{"formula": "Ru2Al3", "sg": "I4/mmm, tetragonal", "case": "r2SCAN structure", "xc": "r2SCAN + SOC + Boltzmann transport with a constant relaxation time", "remark": "the same calculation in r2SCAN missed its lab check on Hall coefficients for a constant mean free path; so anisotropic that a polycrystal's value can lie far from the mean", "ordinary low-field Hall coefficient R_H for B ∥ a at 295 K (negative for electrons) [×10⁻¹⁰ m³/C]": 3.75, "ordinary part of the weak-field Hall coefficient at 295 K for H//c (R_H < 0 if electron-like) [×10⁻¹⁰ m³/C]": 3.34, "ordinary Hall coefficient R_0 in the weak-field limit at 295 K, averaged over directions (negative for electron-like carriers) [×10⁻¹⁰ m³/C]": 3.62}
{"formula": "Pd3Tl2S2", "sg": "R-3m, rhombohedral", "case": "r2SCAN structure", "xc": "PBEsol + Boltzmann transport with a constant mean free path", "remark": "the same calculation in r2SCAN missed its lab check; a component's sign depends on the scattering that is assumed", "ordinary low-field Hall coefficient R_H for B ∥ a at 295 K (negative for electrons) [×10⁻¹⁰ m³/C]": -5.66, "ordinary part of the weak-field Hall coefficient at 295 K for H//c (R_H < 0 if electron-like) [×10⁻¹⁰ m³/C]": 0.076, "ordinary Hall coefficient R_0 in the weak-field limit at 295 K, averaged over directions (negative for electron-like carriers) [×10⁻¹⁰ m³/C]": -3.75}